First-principles data

When t-Hf₀.₅Zr₀.₅O₂:Cd (P42/nmc) with 3.12% Cd on the cation sublattice and 1.56% charge-compensating V_O on the O sublattice (stress-free, one quasi-random Zr16Hf15CdO63 cell) is calculated with r²SCAN+rVV10, the effective coordination number of Cd is 6.3, the mean bond length of Cd is 2.297 Å, the effective coordination number of Hf is 6.5, the mean bond length of Hf is 2.134 Å, the effective coordination number of Zr is 6.7 and the mean bond length of Zr is 2.155 Å. When HfO₂:Cd (9.38 cat%) in the monoclinic P21/c phase with compensating V_O on 4.69% of sites (stress-free, one quasi-random Hf29Cd3O61 cell) is calculated with r²SCAN+rVV10, the effective coordination number of Cd is 5.3, the mean bond length of Cd is 2.258 Å, the effective coordination number of Hf is 6.5, the mean bond length of Hf is 2.116 Å, the effective coordination number of O is 3.3 and the mean bond length of O is 2.123 Å. We ran r²SCAN+rVV10 on tetragonal (P42/nmc) ZrO2 with Cd on 9.38% of the cation sites and compensating vacancies on 4.69% of the O sites (stress-free, one quasi-random Zr29Cd3O61 cell) (remark: the tetragonal cell is distorted, and is tetragonal only on average) and found that its effective coordination number of Cd is 6.3, its mean bond length of Cd is 2.314 Å, its effective coordination number of Zr is 6.8, its mean bond length of Zr is 2.152 Å, its effective coordination number of O is 3.5 and its mean bond length of O is 2.162 Å. We ran r²SCAN+rVV10 on polar orthorhombic (Pca21) ZrO2 with Cd on 3.12% of the cation sites and compensating vacancies on 1.56% of the O sites (stress-free, one quasi-random Zr31CdO63 cell) and found that its effective coordination number of Cd is 5.7, its mean bond length of Cd is 2.277 Å, its effective coordination number of Zr is 6.7, its mean bond length of Zr is 2.143 Å, its effective coordination number of O is 3.4 and its mean bond length of O is 2.144 Å.